Task: estimate the PBEsol ΔSCF on HSE06 geometries result for an O atom (bonded to 3 Al at 1.73 to 1.90 Å; 4.3 Å from the defect's centre; 2.9 Å into the amorphous Al2O3 from the interface at the Ga face (0001) of GaN) at interstitial H (charge -1; 3.3 Å into the amorphous Al2O3 from the interface at the Ga face (0001) of GaN) in a stack of GaN(0001)–Al₂O₃ interface structure (remark: atoms' shifts narrowly missed their lab check; one small model of the interface; the glass has partly ordered; includes a wider rearrangement of the stack).
Answer: O 1s BE shift vs. the same atom without the defect -0.08 eV, initial-state component of the O 1s CLS vs. the same atom in the defect-free cell -0.07 eV and final-state component of the O 1s CLS vs. the same atom in the defect-free cell -0.01 eV

Q: What does optB86b-vdW give for a parallel bilayer of MgCl2 midway between AbC AbC and AbC BcA stacking (sites lettered from the bottom, anions in capitals) (remark: not checked against measurements)?
A: The energy difference ΔE from the AbC AbC configuration is 10.36 meV per unit cell and the interlayer gap Δz between the interfacial atomic planes is 3.184 Å.

Task: estimate the r2SCAN result for argon in an interstitial position (Arᵢ) in trigonal NbLiO₃ (remark: the guest may have taken a host atom's site).
Answer: shortest Ar–Li bond length, q = +4 2.25 Å, shortest Ar–Li bond length, q = +3 2.15 Å, shortest Ar–Li bond length, q = +2 2.20 Å and shortest Ar–O bond length, q = 0 2.40 Å

Q: What does r2SCAN give for an In atom (bonded to 6 O; 3.88 Å from the defect) at an O vacancy with one H 3.3 Å away (charge -1; as H on metal; the missing O was bonded to 3 In; the metals nearest to the vacant site are In at 1.4 Å, In at 1.9 Å, In at 2.3 Å, In at 3.1 Å and In at 3.8 Å) in amorphous In₂O₃ (remark: such values missed their lab check, which had only other elements; a learned potential made the glass; metals trap two of the electrons, and in HSE06 such forms are almost never as stable as charge +1; the sign means little, as η is near 1)?
A: The C_Q (e²qQ/h) of ¹¹⁵In is -153 MHz and the quadrupole asymmetry parameter η is 1.

Q: What does r2SCAN on r2SCAN+rVV10 geometries give for a surface O atom (bonded to Hf, and to N of the adsorbate; 0.4 Å above the adsorbate-free surface's top heavy atom; one of 2 alike) beside reacted NF3 (split into N (on O) and 3 × F (on Hf)) on pristine monoclinic HfO₂(001) (adsorbed at an areal density of 0.95/nm²) (remark: the surface is metastable, as it has a lower form; other products may be lower)?
A: The atoms-in-molecules (AIM) charge on O in the ground state is -0.76 e and the peak-to-peak variation of the initial-state oxygen 1s shift among like atoms is 0.33 eV.

Q: What does r2SCAN ΔSCF on r2SCAN+rVV10 geometries give for a C atom (in C4H13N2Si; bonded to 3 H and N; one of 4 alike) of the adsorbed product of the step O-H* + SiH(NMe2)3 → O-SiH(NMe2)2* + HNMe2 on hydroxylated wurtzite ZnO(101̄0) with 3.0 on-top OH, 3.0 μ-OH and 3.0 H₂O per square nanometre (adsorbed at an areal density of 0.75/nm²) (remark: its lab check passed, but had no case like this; the product may have lower forms)?
A: The C 1s BE (vs. E_vac of the adsorbate-free surface, one-point calibration to experiment) is 290.43 eV.

Task: estimate the harmonic transition-state theory on rev-vdW-DF2 result for (CH₃)₂NNH₂* → N(CH₃)₂* + NH₂* on PF₃-precovered Ir(111) (2.9 PF₃/nm²) (supercell area of 1.03 nm²) (remark: this method missed its lab check on clean surfaces' barriers; may be too fast, as any rise to the separated fragments isn't counted).
Answer: log10 k_fwd (s⁻¹) at 200 °C 11.2, log10 k_fwd (s⁻¹) at 300 °C 11.6 and log10 k_fwd (s⁻¹) at 400 °C 11.9

Q: What does HSE06 give for a complex of scandium replacing hafnium and hydrogen in an interstitial position (Sc(Hf)–Hᵢ) in ordered Hf₀.₅Zr₀.₅O₂ [Pc, #7] (polar orthorhombic phase, Hf and Zr in alternate (001) planes, charge +1, spin 1/2, about C1 symmetry, nucleus: O with 1 Sc at 2.15 Å, 1 Hf at 2.26 Å and 1 Zr at 2.28 Å, with the most spin)?
A: The smallest-magnitude principal value of the ¹⁷O hyperfine tensor is 74.4 MHz, the intermediate-magnitude principal value of the ¹⁷O hyperfine tensor is 75.4 MHz, the ¹⁷O A-tensor eigenvalue of largest magnitude is -290 MHz and the core spin-polarisation contribution to A_iso(¹⁷O) is 104 MHz.

Q: What does HSE06 give for O on C's site next to Sn on C's site in C [Fd-3m] (in its lowest form at each charge)?
A: The relaxation volume for q = +1, E_F at the VBM is 18.0 Å3, the charge-state +1 relaxation volume, Fermi level pinned to the conduction band edge is 18.8 Å3, the min. slope of formation energy vs. (001) biaxial tensile strain across orientational variants of the defect, q = +1, E_F = VBM is -1017 meV/%, the maximum dE_f/dε over defect orientations for biaxial tensile strain in the (001) plane, q = +1, E_F at the VBM is -754 meV/%, the dE_f/dε for uniaxial stress ∥ [110] (ε > 0 in tension, q = +1, E_F = E_VBM, min. over orientations) is -600 meV/% and the maximum strain derivative of the defect formation energy over orientations, uniaxial tension along [110], charge state +1, Fermi level at the VBM is -317 meV/%.

Q: What does r2SCAN ΔSCF on r2SCAN+rVV10 geometries give for an N atom (in C7H12NOZr; bonded to 2 C and Zr) of the adsorbed product of the step O-Zr(C5H5)(NMe2)2* + H2O → O-Zr(C5H5)(NMe2)(OH)* + HNMe2 (earlier: ZrCp(NMe2)3 binds at O-H and loses NMe2 as HNMe2) on amorphous Ta2O5 with 4.7 OH per nm² (coverage 0.79 per nm²) (remark: its lab check passed, but had no case like this; one small patch, and a learned potential made the glass; the surface is metastable, as it has a lower form; the product may have lower forms)?
A: The N 1s BE (vs. E_vac of the adsorbate-free surface, one-point calibration to experiment) is 402.62 eV.

Task: estimate the ωB97M-V/SMD//B3LYP-D4 result for neutral hydrolysis of the Ti–N bond of TiF₃-NH₂ (a model cluster for the oxidized titanium nitride surface) in water (microsolvated by 3 additional waters, hydrolysis in pure water) (remark: this method missed its lab check; includes the metal's uptake of water; the metal may hold too few waters).
Answer: electronic energy of the reactant complex relative to the isolated reactants -162.8 kJ mol⁻¹, classical barrier height for Ti–N bond rupture relative to separated reactants -112.1 kJ mol⁻¹ and electronic energy change from the isolated reactants to the product complex -172.7 kJ mol⁻¹

Task: estimate the LAK on r2SCAN geometries result for an O atom (bonded to 1 In and 1 Ga at 1.79 to 2.01 Å) in amorphous In-Ga-Zn oxide (In:Ga:Zn = 2:3:1) (defect-free, quenched sample 6) (remark: such values missed their lab check; a learned potential made the glass).
Answer: C_Q (e²qQ/h) of ¹⁷O -5.87 MHz

Q: What does ωB97M-V//ωB97X-D3(BJ) give for the gas-phase addition MoO2Cl2 + SiCl(CH3)3 → MoO(Si(CH3)3(O))Cl3?
A: The quantum tunnelling correction factor at 100 °C from the Eckart model for the highest transition state is 1, the quantum tunnelling correction factor at 200 °C from the Eckart model for the highest transition state is 1, the quantum tunnelling correction factor at 300 °C from the Eckart model for the highest transition state is 1 and the quantum tunnelling correction factor at 400 °C from the Eckart model for the highest transition state is 1.

Task: estimate the PBEsol at r2SCAN's lattice result for a complex of nitrogen replacing arsenic and selenium replacing arsenic (N(As)–Se(As)) in ZB GaAs (charge +1, Cs symmetry, local vibrational mode: the highest of 3).
Answer: harmonic wavenumber for a supercell of 64 lattice sites with single-k-point sampling 454 cm⁻¹

Task: estimate the ωB97X-D3(BJ) result for NbF₅ + SiHCl → Nb(SiHClF)F₄ (insertion, gas phase).
Answer: Nb Hirshfeld charge (product) 0.95 e and Si Hirshfeld charge (product) 0.28 e

Q: What does HSE06 give for an N atom (bonded to 2 Si at 1.68 to 1.72 Å and 1 Ga at 1.91 Å; 2.7 Å from the defect's centre; 1.1 Å into the amorphous Si3N4 from the interface at the Ga face (0001) of GaN) at an N dangling bond (backed by two Si and one Ga) (charge -1; 1.2 Å into the amorphous Si3N4 from the interface at the Ga face (0001) of GaN) in a stack of Si₃N₄ on polar GaN surfaces (remark: one small model of the interface)?
A: The N IAO charge (ground state) is -1.06 e.

Q: What does rev-vdW-DF2 give for SnS₂ [P3̄m1, #164] (1T phase, slip plane (0001), shear direction [21̄1̄0], remaining stresses relaxed to zero) (remark: the indices depend on the axes' setting, which may be turned 180° about c from the usual one)?
A: The true (Cauchy) shear stress when sheared by 8.8% is 0.52 GPa, the true (Cauchy) shear stress when sheared by 9.2% is 0.51 GPa, the true (Cauchy) shear stress when sheared by 9.6% is 0.48 GPa, the true (Cauchy) shear stress when sheared by 10.5% is 0.46 GPa and the true (Cauchy) shear stress when sheared by 14% is 0.30 GPa.

Q: What does r2SCAN give for Si₃Ge in the P-4m2 structure with 6.25% substitution of Ge by O (7.5×10²⁰ cm⁻³) (ordered alloy, periodic array of neutral dopants, at the undoped r2SCAN lattice, site symmetry mm2, no spin-orbit coupling) (remark: not checked against measurements)?
A: The energy of the conduction valley at 0.33 along Γ→Z above the CBM, undoped host is 0.189 eV and the variation with doping of E_c − E_CBM for the valley at 0.33 of the way from Γ to Z is -0.239 eV.

Q: What does PBEsol give for the band of the bend of OH bonded to Al and Si (the higher in wavenumber of 2 such; one mode per cell) at the reacting site after the step O-SiMe3* + AlMe3 → O-AlMe2* + SiMe4 (earlier: SiMe3(NMe2) binds at O-H and loses NMe2 as HNMe2) on α-cristobalite SiO2(101) with 4.9 single silanols per nm² (1.6 nm² cell) (remark: not checked against measurements; the product may have lower forms)?
A: The IR intensity per cell from the dynamic dipole normal to the surface is 76 km/mol.

Q: What does LAK on r2SCAN geometries give for an O atom (bonded to 4 In; 2.75 Å from the defect) at interstitial H (charge -1; as a hydroxyl; nearest metals Zn at 2.3 Å, Zn at 2.5 Å, In at 2.6 Å, In at 2.6 Å and In at 2.8 Å) in amorphous In-Zn oxide (In:Zn = 1:2) (remark: such values missed their lab check; a learned potential made the glass; it may ionize in a larger cell; metals trap two of the electrons, and in HSE06 such forms are almost never as stable as charge +1; includes a lasting rearrangement of the glass; the sign means little, as η is near 1)?
A: The C_Q (e²qQ/h) of ¹⁷O is 1.11 MHz.

Q: What does PBEsol give for a single In adatom on Si(111), with one F on each top Si atom (remark: the same calculation in r2SCAN+rVV10 missed its lab check on metal adatoms; an idealized termination)?
A: The adatom adsorption energy, E_ads = E(slab+atom) − E(slab) − E(atom) is -1.842 eV.

Task: estimate the r2SCAN result for Sr,Ta-codoped polar orthorhombic HfO₂ (Pca2₁) with 3.12% Sr and 6.25% Ta on the cation sites (stress-free, one SQS (Hf₂₉Ta₂SrO₆₄), homogeneous switching, polar layers become spacers and spacers become polar) (remark: the same calculation in r2SCAN+rVV10 missed its lab check; another path to the same state is lower; real films switch at far lower fields).
Answer: intrinsic E_c from the steepest slope of the path (forward) 11.8 MV/cm and theoretical intrinsic coercivity from the steepest slope of the polarization-reversal path, backward 17.3 MV/cm

Task: estimate the PBEsol ΔSCF on r2SCAN+rVV10 geometries result for a surface Al atom (bonded to H and 9 Al; level with the adsorbate-free surface's top heavy atom) beside the adsorbed product of the step OMe* → H2C=O* + H* (earlier: OMe is adsorbed alone) on bare (111)-oriented aluminum surface (adsorbed at an areal density of 0.91/nm²) (remark: its lab check passed, but had no case like this; the product may have lower forms).
Answer: Al 2p3/2 core-level binding energy relative to E_F (calibrated against one experimental peak) 72.78 eV and Al 2p3/2 core-level shift with respect to the substrate line 0.14 eV

Task: estimate the RPBE on r2SCAN geometries result for germanium interstitial in amorphous W₂C (inserted into the largest voids, then relaxed, average over sites) (remark: not checked against measurements; a learned potential made the glass; an estimate, as the glass settled further at some sites).
Answer: solution energy referenced to bulk Ge 1.10 eV

Task: estimate the HISS result for Br added to a threefold-coordinated Si atom (bonded to three O) near the interface of SiO₂ with the polar surfaces of 4H-SiC (4.6 Å into the a-SiO₂ from interface 1, (0001) Si face of 4H-SiC in contact with SiO₂) (remark: one site in one model; shallow levels aren't counted; a lower structure may be missing).
Answer: q (stable for all E_F in the 4H-SiC gap) 0.00 e

Task: estimate the PBEsol result for GaN:Ca,Ge (25 and 25 cat%, respectively), layered hexagonal structure with the layers fixed flat (fully relaxed, single Ga₂₄Ca₁₂Ge₁₂N₄₈ SQS) (remark: not checked against measurements).
Answer: energy relative to the wurtzite-type (B4) structure 307.3 meV per formula unit

Q: What does r2SCAN+rVV10 give for BN [P63/mmc] (layered hexagonal structure, in tension along [2-1-10], other stresses relaxed) (remark: past the first instability in r2SCAN+rVV10)?
A: The ε_trans along [0001] at ε_axial = +25% is -4.7 %, the ε_trans along [0001] at ε_axial = +27.5% is -5.9 %, the ε_trans along [0001] at ε_axial = +30% is -7.0 %, the ε_trans along [0001] at ε_axial = +32.5% is -8.6 %, the ε_trans along [0001] at ε_axial = +35% is -10.7 % and the ε_trans along [0001] at ε_axial = +37.5% is -12.8 %.

Task: estimate the r2SCAN+rVV10 result for the band of the antisymmetric Hf-O stretch of OH bonded to Hf (the lower in wavenumber of 2 such; one mode per cell) at the reacting site before the step O-H* + O-Hf(OH)3* → (O)2Hf(OH)2* + H2O (earlier: HfCl4 binds at O-H and loses Cl as HCl, then H2O replaces the grafted group's Cl with OH, releasing HCl (three times)) on hydroxylated α-Al₂O₃(0001) surface with 15.3 bridging OH groups per nm² (1.4 nm² surface cell) (remark: such values missed their lab check in r2SCAN+rVV10; less sure, as it couples to atoms that were held).
Answer: harmonic wavenumber 540 cm⁻¹ and harmonic frequency with H replaced by D 537 cm⁻¹

Q: What does rev-vdW-DF2 give for Ru(dmpd)2 adsorbed on Ru(10-11) (dmpd: 2,4-dimethylpentadienyl)?
A: The ΔZPE of adsorption is -0.13 eV, the q_Bader(ads) is -0.19 e and the work function change upon adsorption at one adsorbate per 1.59 nm² is -1.20 eV.

Q: What does harmonic transition-state theory on r2SCAN+rVV10//rev-vdW-DF2 give for the reaction Al(C2H5)3* → Al(C2H5)2* + C2H5* on Al/Sc-terminated Al3Sc(111) precovered with 2.5 Me-amd per nm² (2.03 nm² cell, Me-amd: N,N'-dimethylacetamidinate) (remark: the same calculation in rev-vdW-DF2 missed its lab check on clean surfaces' barriers; the layer rearranges into a higher form than its reference, and a lower one may exist; may be too fast, as any rise to the separated fragments isn't counted)?
A: The log10 k_fwd (s⁻¹) at 200 °C is 4.7, the log10 k_fwd (s⁻¹) at 300 °C is 6.2, the log10 k_fwd (s⁻¹) at 400 °C is 7.2 and the log10 of the reactive sticking coefficient at 300 °C, neglecting site blocking by the layer is -7.0.

Task: estimate the PBE0-D3(BJ)/SMD//B3LYP-D4 result for the aqueous cleavage of the Si-O bond of SiF-O at a corner of the cube Si8O12, whose other corners bear H (a cluster model of SiO2) by acid hydrolysis with H3O⁺ (3 further explicit waters, etchant at 1 mol/L, associative path) (remark: this method missed its lab check; the change with temperature is unreliable; probably too high, as the hydronium must stay beside the bond).
Answer: base-10 logarithm of the per-bond Eyring rate in s⁻¹ at 80 °C and an etchant concentration of 1 mol L⁻¹ -4.7 and base-10 logarithm of the per-bond Eyring rate in s⁻¹ at 160 °C and an etchant concentration of 1 mol L⁻¹ -3.4

Q: What does PBE0-D3(BJ)/SMD//B3LYP-D4 with no outer waters give for the one-electron reduction of aqueous [VOF₂(OH)(H₂O)]⁻, with uptake of H₂O and one H⁺, to [VF₂(OH)₂(H₂O)₂]⁻ (remark: the same calculation in ωB97M-V/SMD missed its lab check; the method's mean absolute error on like measurements is 0.38 V)?
A: The standard potential E° vs. SHE is -0.05 V.